Al2PAs [R-3m] | DFT (PBEsol) | hole mass (harmonic mean over directions): 0.239 m_e | shear modulus (Hill average): 38.27 GPa | Young's modulus (Hill average): 97.41 GPa | elastic constant C11: 128.5 GPa | elastic constant C12: 44.95 GPa
AgPd2W [P4/mmm], under 16 GPa | DFT (PBEsol) | volume: 14.5 Å³ per atom
Gd3NbO7 [C2221], +3% shear strain between [010] and [100] | DFT (PBEsol) | magnetic moment: 1.91 μB per atom
Ta2PbO6 [P4/mmm] | r2SCAN0 | calculated smallest direct gap: 4.904 eV